Computed values

clean (0001)-oriented α-Al$_2$O$_3$ slab, ligand transfer O* + BBr3 → O-BBr2* + Br*, which hands Br to a top Al atom (originally bonded to 3 O), 1.37 nm² cell by r2SCAN+rVV10 → r(Br–Al) for the newly formed bond, product 2.29 Å, r(B–O) for the newly formed bond, product 1.38 Å